Simulation summary

the Mo monomer on Ru(0001) with a quarter of the first-layer atoms replaced by Co was studied in PBEsol (remark: the same calculation in r2SCAN+rVV10 missed its lab check on metal adatoms; the added element's arrangement is assumed), where its adatom adsorption energy E_ads (gas-phase atom as zero, negative if bound) equals -6.102 eV. Within rev-vdW-DF2, one titanium atom adsorbed on a graphene sheet (remark: the same calculation in r2SCAN+rVV10 missed its lab check on metal adatoms) is found to have an adatom adsorption energy E_ads (gas-phase atom as zero, negative if bound) of -1.779 eV. Within r²SCAN+rVV10, the Mo monomer on Ta(110) with a quarter of the first-layer atoms replaced by Pd (remark: this method missed its lab check on metal adatoms; the added element's arrangement is assumed) is found to have an adatom adsorption energy E_ads (gas-phase atom as zero, negative if bound) of -4.552 eV. Within PBEsol, Rh/Cu(110) (single adatom) (remark: the same calculation in r2SCAN+rVV10 missed its lab check on metal adatoms) is found to have an adatom adsorption energy E_ads (gas-phase atom as zero, negative if bound) of -5.390 eV. a single Ir adatom on Ir(110)-(1×2), with missing rows was studied in RPBE (remark: the same calculation in r2SCAN+rVV10 missed its lab check on metal adatoms), where its adatom adsorption energy E_ads (gas-phase atom as zero, negative if bound) equals -5.829 eV. one Cu atom adsorbed on two Nb monolayers grown pseudomorphically on W(110) was studied in RPBE (remark: the same calculation in r2SCAN+rVV10 missed its lab check on metal adatoms; the added element's arrangement is assumed), where its adatom adsorption energy E_ads (gas-phase atom as zero, negative if bound) equals -2.998 eV. Within PBEsol, a lone Rh adatom on an Pb-doped Rh(111) surface (1/4 of top-layer sites substituted) (remark: the same calculation in r2SCAN+rVV10 missed its lab check on metal adatoms; the added element's arrangement is assumed) is found to have an adatom adsorption energy E_ads (gas-phase atom as zero, negative if bound) of -4.804 eV. Within r²SCAN+rVV10, a single Cu adatom on Ag(111) (remark: this method missed its lab check on metal adatoms) is found to have an adatom adsorption energy E_ads (gas-phase atom as zero, negative if bound) of -2.754 eV. Sn/θ-TaN(0001) (single adatom, clean Ta-terminated surface) was studied in rev-vdW-DF2 (remark: the same calculation in r2SCAN+rVV10 missed its lab check on metal adatoms), where its adatom adsorption energy E_ads (gas-phase atom as zero, negative if bound) equals -4.514 eV. Within rev-vdW-DF2, a single Rh adatom on bare TiN(100) (remark: the same calculation in r2SCAN+rVV10 missed its lab check on metal adatoms; the program warned about an electronic state) is found to have an adatom adsorption energy E_ads (gas-phase atom as zero, negative if bound) of -4.222 eV. Within RPBE, a single Cu adatom on bare CoSi2(111), ending in a Si-Co-Si trilayer (remark: the same calculation in r2SCAN+rVV10 missed its lab check on metal adatoms) is found to have an adatom adsorption energy E_ads (gas-phase atom as zero, negative if bound) of -3.645 eV. a single Ir adatom on bare β-Si3N4(0001) was studied in HSE06+D3(BJ)//r²SCAN+rVV10 (remark: the same calculation in r2SCAN+rVV10 missed its lab check on metal adatoms; the surface is metastable, as it has a lower form), where its adatom adsorption energy E_ads (gas-phase atom as zero, negative if bound) equals -5.781 eV. a single Mg adatom on bare MgO(100) was studied in r²SCAN+rVV10 (remark: this method missed its lab check on metal adatoms), where its adatom adsorption energy E_ads (gas-phase atom as zero, negative if bound) equals -0.551 eV. a single Pd adatom on the Pd(100) surface was studied in r²SCAN+rVV10 (remark: this method missed its lab check on metal adatoms; the slab's magnetism may be an artefact), where its adatom adsorption energy E_ads (gas-phase atom as zero, negative if bound) equals -3.782 eV. Co/Mo(110) (single adatom, 3% biaxial tensile strain) was studied in r²SCAN+rVV10 (remark: this method missed its lab check on metal adatoms; functionals disagree on its spin), where its adatom adsorption energy E_ads (gas-phase atom as zero, negative if bound) equals -4.267 eV. Within PBEsol, a single W adatom on monolayer MoS2 (remark: the same calculation in r2SCAN+rVV10 missed its lab check on metal adatoms; the adatom is metastable, as it's lower once it enters or rearranges the surface) is found to have an adatom adsorption energy E_ads (gas-phase atom as zero, negative if bound) of -2.549 eV. Ag/Co(0001) (single adatom) was studied in RPBE (remark: the same calculation in r2SCAN+rVV10 missed its lab check on metal adatoms), where its adatom adsorption energy E_ads (gas-phase atom as zero, negative if bound) equals -1.951 eV. Within HSE06+D3(BJ)//r²SCAN+rVV10, a single copper adatom on the silicon (100)-(2×1) surface with one chlorine atom bonded to every dimer atom (remark: the same calculation in r2SCAN+rVV10 missed its lab check on metal adatoms; the adatom is metastable, as it's lower once it enters or rearranges the surface; may depend on the cell and k-mesh) is found to have an adatom adsorption energy E_ads (gas-phase atom as zero, negative if bound) of -1.792 eV. Within rev-vdW-DF2, a single W atom adsorbed on clean GaN(10-10) (remark: the same calculation in r2SCAN+rVV10 missed its lab check on metal adatoms; the adatom is metastable, as it's lower once it enters or rearranges the surface; functionals disagree on its spin) is found to have an adatom adsorption energy E_ads (gas-phase atom as zero, negative if bound) of -4.961 eV. Within rev-vdW-DF2, a single Ru atom adsorbed on clean InP(110) (remark: the same calculation in r2SCAN+rVV10 missed its lab check on metal adatoms; the adatom is metastable, as it's lower once it enters or rearranges the surface; it lies within the top layers, so is no ordinary adatom) is found to have an adatom adsorption energy E_ads (gas-phase atom as zero, negative if bound) of -4.523 eV. Cu (isolated adatom) on HfO2 (monoclinic, bare (-111) face) was studied in HSE06+D3(BJ)//r²SCAN+rVV10 (remark: the same calculation in r2SCAN+rVV10 missed its lab check on metal adatoms), where its adatom adsorption energy E_ads (gas-phase atom as zero, negative if bound) equals -1.291 eV. a single Cu adatom on Al(111) was studied in RPBE (remark: the same calculation in r2SCAN+rVV10 missed its lab check on metal adatoms), where its adatom adsorption energy E_ads (gas-phase atom as zero, negative if bound) equals -2.435 eV. Within HSE06+D3(BJ)//r²SCAN+rVV10, an individual ruthenium adatom on the surface of monolayer 1T-HfS2 (remark: the same calculation in r2SCAN+rVV10 missed its lab check on metal adatoms) is found to have an adatom adsorption energy E_ads (gas-phase atom as zero, negative if bound) of -4.254 eV. W/Re(0001) (single adatom) was studied in PBEsol (remark: the same calculation in r2SCAN+rVV10 missed its lab check on metal adatoms), where its adatom adsorption energy E_ads (gas-phase atom as zero, negative if bound) equals -7.239 eV.